{"formula": "*CH3C(O)O + *O → *CH2C(O)O + *OH on Ru(10-15)", "xc": "harmonic transition-state theory on r²SCAN+rVV10//rev-vdW-DF2", "remark": "the same calculation in rev-vdW-DF2 missed its lab check on barriers; the barrier may be too low, as DFT didn't follow the whole path", "log10 of the site-normalized forward rate constant in s⁻¹ at unit coverages, 200 °C": -6.7, "log10 of the site-normalized forward rate constant in s⁻¹ at unit coverages, 300 °C": -3.6, "log10 of the site-normalized forward rate constant in s⁻¹ at unit coverages, 400 °C": -1.3, "300 °C reverse rate constant per site at unit coverages, log10(k/s⁻¹)": 1.7}
{"formula": "the gas-phase dissociative electron attachment e⁻ + PH(NHMe)2 → PH(NHMe) + NHMe⁻", "xc": "ωB97M-V//ωB97X-D3(BJ)", "remark": "not checked against measurements", "thermodynamic threshold energy at 0 K [eV]": 2.77}
{"formula": "alpha-Al2O3", "sg": "R-3c", "case": "interstitial H, charge 0, spin 1/2, about S6 symmetry, nucleus: Al with 6 O at 1.85 to 1.97 Å, 5.51 Å from the atom with the most spin, mean of 6 alike", "xc": "HSE06", "remark": "this charge is never the stable one", "²⁷Al nuclear quadrupole coupling constant (NQCC) [MHz]": 2.00, "EFG asymmetry parameter η": 0.08, "Voronoi atomic spin population ρ [electrons]": 0.000}
{"formula": "extra Ru atom in amorphous SiOₓ with x = 1.5", "case": "for q = +2, averaged over cells with only the lowest-energy site of each counted", "xc": "r2SCAN", "remark": "this method missed its lab check; the glass is a bond-switching model", "distance between Ru and the closest atom [Å]": 2.21}
{"formula": "mirror-symmetric MoSe2/WSe2/MoSe2 trilayer in the AbA/BcB/AbA configuration", "case": "anion positions in capital letters, lowest plane first, strained to remove the lattice mismatch", "xc": "HSE06 on r²SCAN+rVV10 geometries", "remark": "not checked against measurements", "calculated energy band gap [eV]": 1.54}
{"formula": "C-H bond scission in adsorbed CH to give C* + H* on Ni/Si-terminated NiSi(111)", "xc": "harmonic transition-state theory on RPBE//rev-vdW-DF2", "log10 of the rate constant of the forward reaction in s⁻¹ at 200 °C": -4.2, "log10 of the rate constant of the forward reaction in s⁻¹ at 300 °C": -1.2, "log10 of the rate constant of the forward reaction in s⁻¹ at 400 °C": 1.0}
{"formula": "bare Co(0001)", "case": "W atom (in C5O5W; bonded to 5 C, and to 3 Co of the surface) of reacted W(CO)6 (split into C5O5W (on Co) and CO (on Co)), coverage 1.19 per nm²", "xc": "r²SCAN ΔSCF on r²SCAN+rVV10 geometries", "remark": "its lab check passed, but had no case like this; its calibration, in a metal, may not carry over; other products may be lower; less sure for a transition metal in a compound", "EB(W 4f7/2) (EF = 0, calibrated to one experimental line) [eV]": 30.96}
{"formula": "2H-molybdenum diselenide", "case": "Ti substituting for Mo, chemical potentials referenced to the elemental phases", "xc": "HSE06", "remark": "a hybrid suits this metal reservoir poorly; not checked against measurements", "formation energy with the Fermi level at midgap [eV]": -0.92, "stable charge state q at midgap EF [e]": -1, "formation energy (charge -1, Fermi level at VBM) [eV]": -0.21, "formation energy (charge -2, Fermi level at VBM) [eV]": 0.53}
{"formula": "excess Co atom dissolved in methylated organosilicate (SiCOH), one –CH3 per Si", "case": "for q = +1, averaged over cells with only the lowest-energy site of each counted", "xc": "r2SCAN", "remark": "this method missed its lab check; the glass is a bond-switching model", "distance between Co and the closest atom [Å]": 1.94}
{"formula": "baddeleyite-type hafnia", "case": "Hf self-interstitial, q = +1, S = 1/2, approximately C1 symmetry", "xc": "r²SCAN on HSE06 geometries", "sum of Hf atomic spin populations [electrons]": 0.71, "sum of O atomic spin populations [electrons]": 0.29}
{"formula": "NbC (niobium monocarbide)", "sg": "Fm-3m", "case": "cleavage fracture on (211) planes, a cut that shares one atomic plane's atoms between the two sides, with C outermost on one side and Nb on the other", "xc": "r2SCAN", "remark": "r2SCAN probably overstates the clean faces' magnetism; this cut was chosen for its relaxed work, and a flat one may break fewer bonds", "unrelaxed E_sep (opening δ = 0.15 Å) [J m-2]": 0.213, "unrelaxed E_sep (opening δ = 0.3 Å) [J m-2]": 0.744, "unrelaxed E_sep (opening δ = 0.45 Å) [J m-2]": 1.455, "unrelaxed E_sep (opening δ = 0.6 Å) [J m-2]": 2.245, "unrelaxed E_sep (opening δ = 0.8 Å) [J m-2]": 3.303, "unrelaxed E_sep (opening δ = 1.05 Å) [J m-2]": 4.501}
{"formula": "diamond cubic silicon", "case": "substitutional B dopant neighboring a Co interstitial defect, charge 0, spin 1, about C3v symmetry, nucleus: Si with 4 Si at 2.36 to 2.41 Å and 1 Co at 2.44 Å, 2.44 Å from the atom with the most spin, mean of 3 alike", "xc": "PBEsol on HSE06 geometries", "Voronoi atomic spin population ρ [electrons]": 0.048}
{"formula": "gaseous NiF(acac)⁺", "case": "doublet, cation of: (acetylacetonato)fluoronickel", "xc": "ωB97M-V//ωB97X-D3(BJ)", "remark": "a ground state's spin is unsure; spin-contaminated", "quartet–doublet electronic energy gap (EQ − ED) [eV]": 0.02}
{"formula": "a parallel bilayer of InSe in AbbA AbbA stacking", "case": "under a vertical pressure of 8 GPa, sites lettered from the bottom, anions in capitals", "xc": "LDA", "remark": "not checked against measurements", "energy (enthalpy) relative to AbbA BccB stacking [meV per unit cell]": 610.63, "interlayer separation measured between the facing planes of atoms [Å]": 3.081}
{"formula": "monoclinic zirconium dioxide", "case": "Os substituting for Zr, spin magnetic moments of 2 and 3 μB in charge states +2 and +1, respectively", "xc": "DD-r²SCAN", "remark": "a lower electronic state was found; such values missed their lab check", "vertical optical emission energy, conduction band to defect, charge +2 before capture [eV]": 2.60, "vertical absorption energy for exciting an electron from the defect at charge +1 to the conduction band [eV]": 5.64}
{"formula": "reactant-complex minimum on the gas-phase potential energy surface for HfI4 + SiH3OH → Hf(OSiH3)I3 + HI", "case": "singlet; second reactant: a molecular model of a lone silanol, in its smallest model; surface modeled: silica", "xc": "ωB97X-D3(BJ)", "distance between the H and I atoms that become bonded in the reaction [Å]": 2.76, "Mayer bond order of the H–I bond formed in the reaction": 0.04}
{"formula": "α-cristobalite SiO2(101) with 4.9 single silanols per nm²", "case": "band of the Si-O stretch of OH bonded to Si (mixed with the torsion of OH bonded to Si; motion of the slab's own bonds; 2 modes per cell) at the reacting site after the step O-H* + Hf(NEtMe)4 → O-Hf(NEtMe)3* + HNEtMe, 1.6 nm² cell", "xc": "r²SCAN+rVV10", "remark": "such values missed their lab check in r2SCAN+rVV10; the product may have lower forms", "harmonic freq. (intensity-weighted avg.) [cm-1]": 977, "harmonic frequency with H replaced by D [cm-1]": 893}
{"formula": "surface step MoO2Cl2* + Si* → MoO2Cl* + SiCl* on an Mo(110) slab carrying 16.9 preadsorbed Si atoms per nm²", "case": "periodic surface cell of 1.12 square nanometres", "xc": "rev-vdW-DF2", "remark": "this method missed its lab check on clean surfaces' barriers; the surface itself rearranges; the layer rearranges into a higher form than its reference, and a lower one may exist; a ligand has nearly left the adsorbed molecule", "energy barrier measured from the isolated adsorbed reactants [eV]": 0.68}
{"formula": "non-crystalline InGaZnO4", "case": "O atom (of a hydroxyl; neighbours Ga at 1.98 Å (which has 5 O), In at 2.20 Å (6 O), Zn at 2.30 Å (5 O); H at 0.969 Å; 0.97 Å from the defect) at interstitial H (charge +1; as a hydroxyl; nearest metals Zn at 2.5 Å, Ga at 2.5 Å, In at 2.6 Å, Zn at 2.6 Å and In at 2.9 Å), 1 eV broadening, energies calibrated against the measured ZnO peak", "xc": "LAK with a full core hole on r²SCAN geometries", "remark": "such values missed their lab check; a learned potential made the glass; includes a lasting rearrangement of the glass", "oxygen K-edge photoabsorption onset (defined by σ reaching 0.25 Mb) [eV]": 533.38, "O K-edge XAS intensity-weighted average energy (IWAE, 528–548 eV) [eV]": 539.36, "O K-edge NEXAFS peak position (1st of 2) [eV]": 536.3, "energy of the 2nd of 2 peaks in the O K-edge XANES [eV]": 539.5}
{"formula": "chlorinated rutile TiO2(110), with 2.6 terminal Cl and 2.6 bridging Cl per nm²", "case": "etch step *TiCl2 + *O + HF(g) + H2O(g) → *TiCl2-F + *O-H + H2O(g) (HF splitting its H-F bond over TiCl2 and O, with H2O as the proton's relay), at a site where one Ti atom starts bonded to O at 1.83, O at 1.84, O at 1.96, O at 2.01, Cl at 2.47, Cl at 2.50 Å, 1.15 nm² cell", "xc": "r²SCAN+rVV10", "remark": "not checked against measurements; a barrierless path may exist; a higher saddle may lie on the way; includes the strain of a crowded layer; other bonds change too; sensitive to the slab's thickness; the barrier may be largely the molecule's release from another site; the saddle covers only a later part of the step", "overall activation barrier including product desorption (maximum energy increase from any state to a subsequent one) [eV]": 1.69}
{"formula": "wurtzite gallium(III) nitride", "sg": "P63mc", "case": "antisite N on the Ga sublattice, charge -1, spin 1/2, about Cs symmetry, nucleus: N with 1 N at 1.46 Å and 3 Ga at 1.98 to 2.14 Å, 1.46 Å from the atom with the most spin, mean of 2 alike", "xc": "DD-PBE0 on HSE06 geometries", "isotropic ¹⁴N hfcc [MHz]": -1.38, "¹⁴N anisotropic hyperfine constant b (A∥ = a + 2b) [MHz]": 3.37, "¹⁴N quadrupole coupling constant e²qQ/h [MHz]": 3.54, "Voronoi atomic spin population ρ [electrons]": 0.059}
{"formula": "In-Ga-Zn oxide (amorphous, 1:4:1 metal atomic ratio)", "case": "13 non-hydroxyl O atoms (those within 4 Å of the defect) at interstitial H (charge +1; as a hydroxyl; nearest metals Ga at 2.4 Å, Ga at 2.5 Å, Ga at 2.6 Å, Ga at 2.6 Å and In at 2.7 Å)", "xc": "r2SCAN", "remark": "not checked against measurements; a learned potential made the glass; without the cell's charged background, about 0.2 eV higher per unit of positive charge", "average initial-state O 1s core-level binding energy shift relative to the same atoms in the defect-free structure [eV]": 0.16}
{"formula": "HfZrO4 (HZO)", "sg": "Pc", "case": "Pt substituting for Hf, spin-polarized, total moment 1 μB at charge state -1 and 0 μB at charge state -2, not the lowest-energy structure but a metastable one at charge state -2", "xc": "r2SCAN", "remark": "this method missed its lab check", "(-/2-) charge transition level above the VBM [eV]": 2.33, "(-/2-) charge transition level below the CBM [eV]": 2.14}
{"formula": "SiHI adsorbed on Co/Si-terminated CoSi(100)", "xc": "optB88-vdW//rev-vdW-DF2", "remark": "the same calculation in rev-vdW-DF2 missed its lab check; a bond is so stretched that an adsorbate may be little more than its pieces", "E_form (ref. SiH4(g), HI(g), H2(g)) [eV]": -2.08}